Simulation summary

When Nb5Ge2Sb (#140) is calculated with r2SCAN, the mean atomic volume is 17.6 Å^3/atom. We ran r2SCAN+rVV10 on BaSb (#187) and found that its mean atomic volume is 42.7 Å^3/atom.